First-principles data

fluorite-type lanthanum dihydride [Fm-3m]
functional: DFT (PBEsol)
DOS near E_F (about ±0.2 eV): 0.314 states/eV per atom
mean magnitude of the group velocity on the Fermi surface: 5.124 10⁵ m/s

MnFe2Co [Cmmm], +3% biaxial strain in the (100) plane
functional: MEAM (force field)
volume per atom: 12 A^3/atom

LaYAl2O6 [R32]
functional: MACE-MPA-0 (machine-learned potential)
lowest zone-centre optic mode frequency (negative when imaginary): -76.41 1/cm

BiSb3Se3Te3, sheet, +1% uniaxial strain in its plane, at right angles to a shortest lattice vector
functional: PBE+D3(BJ)
calculated lowest direct bandgap: 1.149 eV

Cd2S3Se2Zn3 [R3m]
functional: MACE-MPA-0 (machine-learned potential)
elastic tensor component C44: 16.69 GPa

MgMn5S3Se3 [P3m1], -3% biaxial strain in the (10-10) plane
functional: DFT (PBE)
highest spin magnetic moment among all atomic sites: 4.383 μB
strain energy E_s: 8.997 meV/atom
average of the two in-plane principal stresses (tension taken as positive): -1.902 GPa

K2O3Sn2 [I2_13], -0.8% biaxial strain in the (111) plane
functional: DFT (PBEsol)
m_h* (harmonic average over directions): 0.193 m_0
strain energy E_s: 0.657 meV/atom
average of the two in-plane principal stresses (tension taken as positive): -0.477 GPa

MnCuTe2 [P-3m1]
functional: DFT (PBEsol)
DOS near E_F (about ±0.2 eV): 0.651 states/eV per atom
mean magnitude of the group velocity on the Fermi surface: 4.042 10⁵ m/s
spin polarisation of the electronic states near the Fermi level: -19.37 %
highest spin magnetic moment among all atomic sites: 3.594 μB